Computed values

ZrHfGe<sub>2</sub>Si<sub>2</sub> (C2) by MACE-MPA-0 (machine-learned potential) → lowest optical-branch frequency at the BZ center (negative for an imaginary mode) 96.50 cm⁻¹
Al4C2Ge (R3m) by r2SCAN+rVV10 (remark: doubtful: it includes the strain energy of another functional's geometry) → enthalpy of formation 0.1 eV per atom
Ta<sub>2</sub>Nb<sub>2</sub>CrN<sub>5</sub> (C2/m) by DFT-PBEsol → mean atomic volume 10 Å³ per atom
Co<sub>3</sub>Ni<sub>4</sub>Ge<sub>4</sub> (P3m1), ε<sub>biax</sub> = -1% in the (11-20) plane by PET-OMat-S (machine-learned potential) → mean atomic volume 12 Å³ per atom